TiO2 in the rutile structure with Ge occupying 1 of the Ti sites in 8 formula units, stress-free, space group C2/m, the ideal rutile cell's axes a ≤ b, single domain at 0 K and fixed strain
functional: r2SCAN+rVV10 with PBEsol's Born charges and ε∞
remark: this method missed its lab check; undoped rutile TiO2 comes out much too soft
average total (electronic + ionic) dielectric constant: 136
static κ along the a axis: 127
static relative permittivity along the b axis: 127
c-axis static dielectric constant: 154

tetragonal (P42/nmc) phase of ZrO2 doped with La on 6.25% of cation sites, with 1.56% of the O sites vacant for charge compensation, epitaxial constraint: polar phase (111), biaxial strain -3%, orientation of lowest energy for this phase, 1 SQS, Zr30La2O63
functional: DFT-PBEsol
remark: the same calculation in r2SCAN+rVV10 missed its lab check; the tetragonal cell is distorted, and is tetragonal only on average; functionals disagree widely
mean strain-clamped static permittivity, electronic plus ionic: 92.5
clamped out-of-plane static dielectric constant, with the fourfold axis tilted about 55° from the normal: 166.1
minimum principal value of the static relative permittivity tensor at fixed strain: 19.5
intermediate principal value of the clamped static dielectric tensor: 33.0
highest principal component of the static clamped-strain permittivity: 225.0

Sn-doped t-ZrO2 (P42/nmc) with 6.25% cation substitution and 1.56% of O sites vacant, the vacancies left uncompensated, cell and ions relaxed to zero stress, single Zr30Sn2O63 SQS cell
functional: DFT (LDA)
remark: the same calculation in r2SCAN+rVV10 missed its lab check
mean strain-clamped static permittivity, electronic plus ionic: 40.9
minimum principal value of the static relative permittivity tensor at fixed strain: 21.2
intermediate principal value of the clamped static dielectric tensor: 50.0
highest principal component of the static clamped-strain permittivity: 51.6

tetragonal (P42/nmc) phase of HfO2 doped with Mg on 3.12% of cation sites, with 1.56% of the O sites vacant for charge compensation, epitaxial constraint: polar phase (111), biaxial strain -1%, orientation of lowest energy for this phase, 1 SQS, Hf31MgO63
functional: DFT-PBEsol
remark: the same calculation in r2SCAN+rVV10 missed its lab check; the tetragonal cell is distorted, and is tetragonal only on average
mean strain-clamped static permittivity, electronic plus ionic: 34.8
clamped out-of-plane static dielectric constant, with the fourfold axis tilted about 55° from the normal: 30.8
minimum principal value of the static relative permittivity tensor at fixed strain: 21.1
intermediate principal value of the clamped static dielectric tensor: 35.6
highest principal component of the static clamped-strain permittivity: 47.7

polar orthorhombic ZrO2 (space group Pca2_1) with 6.25% of the cations replaced by Y and 6.25% by Ta, (001) film, in-plane biaxial strain +2%, a single quasi-random Zr28Y2Ta2O64 configuration
functional: DFT-r2SCAN
remark: not checked against measurements
mean strain-clamped static permittivity, electronic plus ionic: 30.0
εzz^S (static, z along the film normal): 32.1
mean high-frequency relative permittivity: 4.99
static relative permittivity εr along the long axis a at constant strain: 22.7
ε22^S (static): 35.2
static relative permittivity εr along the polar c-axis at constant strain: 32.1

P21/c ZrO2 co-doped with 6.25% Gd on the cation sublattice and 3.12% F on the anion sublattice, cell and ions relaxed to zero stress, single Zr30Gd2O62F2 SQS cell
functional: DFT-PBEsol
mean strain-clamped static permittivity, electronic plus ionic: 20.3
minimum principal value of the static relative permittivity tensor at fixed strain: 16.8
intermediate principal value of the clamped static dielectric tensor: 21.4
highest principal component of the static clamped-strain permittivity: 22.8

tetragonal (P42/nmc) HfO2 with N on 3.12% of the anion sites and F on 3.12% of the anion sites, unstrained Hf32O60N2F2 supercell
functional: DFT (LDA)
remark: the same calculation in r2SCAN+rVV10 missed its lab check; the tetragonal cell is distorted, and is tetragonal only on average
mean strain-clamped static permittivity, electronic plus ionic: 28.1
minimum principal value of the static relative permittivity tensor at fixed strain: 20.2
intermediate principal value of the clamped static dielectric tensor: 31.3
highest principal component of the static clamped-strain permittivity: 32.8

polar Pca2₁ ZrO2 containing Ba on 3.12% of cation sites together with compensating O-site vacancies on 1.56% of O sites, (001) film, in-plane biaxial strain 0%, a single quasi-random Zr31BaO63 configuration
functional: DFT (LDA)
remark: not checked against measurements
mean strain-clamped static permittivity, electronic plus ionic: 24.9
εzz^S (static, z along the film normal): 26.8
mean high-frequency relative permittivity: 5.47
static relative permittivity εr along the long axis a at constant strain: 21.7
ε22^S (static): 26.2
static relative permittivity εr along the polar c-axis at constant strain: 26.8